## C2 Li1 Na1 [C2/c], +0.75% (001) biaxial strain
GGA-PBE results
longest distance from Li to its first shell of neighbours: 2.399 Å
strain normal to the (001) plane: -0.674 %

## Rb2AgBiCl6 [Fm-3m]
GGA-PBEsol results
electron effective mass: 0.37 m_e